cobalt aluminide (CoAl) [No. 156], (11-20) surface plane, film 8.0 angstroms in thickness
functional: HSE03
magnetic moment per atom: 0.86 Bohr magnetons per atom

Fe [Fm-3m], (111) surface, 5.9 Å film
functional: HSE06
remark: doubtful: the run may have ended in a false, metastable or unconverged electronic or spin state
magnetic moment per atom: 2.25 Bohr magnetons per atom

Na2AuCoO4 [Amm2], (010) surface, 5.4 Å film
functional: HISS
remark: not the ground state
magnetic moment per atom: 0.25 Bohr magnetons per atom

RuTaZr, (110)-oriented film, t ≈ 11 Å, outermost Ru atoms replaced with Co
functional: r2SCAN
magnetic moment per atom: 0.05 Bohr magnetons per atom

NiK2Cl4 [No. 139], (100) surface plane, film 11.8 angstroms in thickness
functional: PBEsol
remark: doubtful: the cells may be in different spin or electronic states, so their differences needn't come from the stated change
magnetic moment per atom: 0.13 Bohr magnetons per atom

NiCo5Ir [No. 107], (100) surface plane, film 3.8 angstroms in thickness
functional: r2SCAN
magnetic moment per atom: 1.61 Bohr magnetons per atom

Cr3Zn2O8 [No. 12]
functional: LDA
magnetic moment per atom: 0.46 Bohr magnetons per atom

Hg3Eu, (0001)-oriented film, t ≈ 8 Å, outermost Eu atoms replaced with La
functional: LDA
magnetic moment per atom: 0.62 Bohr magnetons per atom